{"formula": "orthorhombic CaSi", "sg": "Cmcm, #63", "case": "stoichiometric composition", "xc": "RPBE + transition-state theory with r2SCAN vibrations", "remark": "the same calculation in r2SCAN missed its lab check on diffusion in compounds; a lower path may exist", "E_a of the net-transport (non-tracer) diffusivity of Si along b at 300 °C [eV]": 2.85, "base-10 logarithm of the net-transport diffusion coefficient of silicon along [010], as distinct from its tracer value, in cm²/s at 100 °C": -38.0, "base-10 logarithm of the net-transport diffusion coefficient of silicon along [010], as distinct from its tracer value, in cm²/s at 300 °C": -24.6, "base-10 logarithm of the net-transport diffusion coefficient of silicon along [010], as distinct from its tracer value, in cm²/s at 400 °C": -20.8}
{"formula": "gas-phase oxidative addition CoCp(CO) + HCl → CoHCpCl(CO)", "xc": "ωB97X-D3(BJ)", "remark": "a species has a lower, rearranged form", "q(Co) (Hirshfeld, product) [e]": 0.06}
{"formula": "gaseous SiCl3(NHMe)", "case": "name: trichloro(methylamino)silane", "xc": "ωB97M-V//ωB97X-D3(BJ)", "Cl-centred 3p character of the orbital holding the additional electron in the structurally relaxed anion [%]": 36, "Si-centred 3s character of the orbital holding the additional electron in the structurally relaxed anion [%]": 27, "Si-centred 3p character of the orbital holding the additional electron in the structurally relaxed anion [%]": 27, "proportion of the added electron's orbital lying outside the occupied shells of the free atoms at the optimized anion geometry [%]": 4, "excess-electron orbital RMS radius (optimised anion) [angstrom]": 2.1}
{"formula": "zinc-blende GeSi", "case": "Rh-for-Si substitution, atomically ordered alloy, net magnetization 0 μB/cell (q = +1), 1 μB/cell (q = 0)", "xc": "HSE06", "remark": "the same atoms are lower as another defect; such values missed their lab check", "emission FWHM at 0 K for electron capture in charge state +1 [eV]": 0.09, "luminescence band width at 0 K for capture of a hole by the defect with charge 0 [eV]": 0.10}
{"formula": "the gas-phase insertion Al(CH3)2Cl + SiF2 → Al(SiF2CH3)(CH3)Cl", "xc": "PW6B95-D3(BJ)//ωB97X-D3(BJ)", "H(products) − H(reactants) at 298 K [kJ/mol]": -129.0}
{"formula": "elementary step CF3C(O)O* + * → CF3* + CO2* on Rh(111)", "xc": "optB88-vdW//rev-vdW-DF2", "remark": "not checked against measurements", "energy of reaction with all species adsorbed separately [eV]": 0.10}
{"formula": "Si-doped antipolar orthorhombic Pbca ZrO2 with 6.25% of the cation sites occupied by Si", "case": "polar-phase (111) in-plane lattice, ε_∥ = 0%, this phase in its lowest-energy epitaxial orientation, single quasirandom Zr30Si2O64 supercell", "xc": "PBEsol", "remark": "not checked against measurements", "shortest edge length of the pseudo-cubic unit cell [angstrom]": 5.025, "intermediate edge length of the pseudocubic cell [angstrom]": 5.059, "longest pseudocubic lattice parameter [angstrom]": 5.229}
{"formula": "gaseous NiCl2", "xc": "ωB97M-V//PBE0-D3(BJ)", "energy of the broken-symmetry singlet relative to the triplet [kJ/mol]": 66.2}
{"formula": "suspended 6-cation-layer-thick TiO2 membrane cut parallel to the (112) plane of anatase (I41/amd)", "case": "each surface carrying 1 added H2O per 29 Å²", "xc": "r2SCAN+rVV10", "remark": "not checked against measurements", "cation layer 1–2 spacing (surface layer = 1, avg. of both sides) [angstrom]": 2.292, "cation layer 2–3 spacing (surface layer = 1, avg. of both sides) [angstrom]": 2.325, "cation layer 3–4 spacing (surface layer = 1, avg. of both sides) [angstrom]": 2.317}
{"formula": "amorphous In-Zn oxide (In:Zn = 1:1)", "case": "In atom (neighbours O at 2.11, 2.15, 2.26 and 2.28 Å; H at 1.76 Å; nearest metal Zn at 3.00 Å; 1.76 Å from the defect) at an O vacancy holding one H (charge +1; as H on metal; the missing O was bonded to 3 In and 1 Zn; nearest metals In at 2.0 Å, In at 2.3 Å, In at 2.5 Å, Zn at 2.6 Å and Zn at 2.6 Å)", "xc": "HSE06 on r2SCAN geometries", "remark": "such values missed their lab check, which had only other elements; a learned potential made the glass", "nuclear quadrupole interaction constant C_Q(¹¹⁵In) [MHz]": -269, "η_Q": 0.50}
{"formula": "gallium-doped wurtzite Al0.75Sc0.25N (16.7% of cation sites)", "case": "(0001)-oriented film at +2% biaxial strain, single Al28Sc12Ga8N48 special quasirandom structure, lowest unconstrained polarization-switching path found for 48 formula units", "xc": "HSE06 on r2SCAN+rVV10 geometries", "remark": "not checked against measurements", "polarization reversal barrier [meV per formula unit]": 61.7}
{"formula": "Zn,W-codoped polar orthorhombic ZrO2 (Pca2₁) with 3.12% Zn and 3.12% W on the cation sites", "case": "fully relaxed, one Zr30ZnWO64 special quasirandom structure (SQS), single-domain, x_1 along the long axis and x_3 along P, with P referenced to fluorite", "xc": "PBEsol", "remark": "not checked against measurements", "e33 piezoelectric coefficient [C/m²]": -1.66, "e31 piezoelectric coefficient [C/m²]": -2.07, "e32 piezoelectric coefficient [C/m²]": -1.93, "e15 piezoelectric coefficient [C/m²]": -0.30, "e24 piezoelectric coefficient [C/m²]": 0.73}
{"formula": "cubic CoSi", "sg": "P2_13, #198", "case": "Ge randomly substituted for Si, defect-to-lattice-site ratio 12.0:100, corresponding to 24% of the silicon positions", "xc": "PBEsol", "typical Ge–Ge nearest-neighbor distance [angstrom]": 2.77, "typical separation of Ge from its nearest Si neighbour [angstrom]": 2.74, "typical separation of Ge from its nearest Co neighbour [angstrom]": 2.34, "typical Si–Si nearest-neighbor distance [angstrom]": 2.71, "typical separation of Si from its nearest Co neighbour [angstrom]": 2.30, "typical Co–Co nearest-neighbor distance [angstrom]": 2.68}
{"formula": "zinc-blende InSb", "sg": "F-43m, #216", "case": "Ge-for-Sb substitution", "xc": "r2SCAN+rVV10", "Bader charge of the Ge atom in charge state -1 [e]": -0.51}
{"formula": "α-cristobalite SiO2(101) with 4.9 single silanols per nm²", "case": "reaction O-H* + SiMe2(NMe2)2 → O-SiMe2(NMe2)* + HNMe2 (first ligand exchange), 1.63 nm² cell", "xc": "RPBE//r2SCAN+rVV10", "remark": "r2SCAN+rVV10 missed its lab check on barriers; a higher saddle may lie on the way", "activation barrier relative to the adsorbed state [eV]": 0.69, "ΔE‡ measured from the infinitely separated reactants [eV]": 0.83}
{"formula": "product complex of the gas-phase ligand exchange Ir(acac)(CO)2 + AlH3 → IrH(CO)2 + AlH2(acac)", "case": "singlet; acac: acetylacetonate", "xc": "r2SCAN-D4//ωB97X-D3(BJ)", "remark": "not checked against measurements", "ΔH_298 with respect to the isolated reactants [kJ/mol]": -147.1}